trigonal SrYPd₂P₂ [P3̄m1, no. 164] / DFT (r2SCAN) / DOS(E_F) 0.21 per eV per atom
monoclinic Zr₂V₄Zn₃N₃ [C2/c, no. 15] / DFT (r2SCAN) / DOS(E_F) 0.46 per eV per atom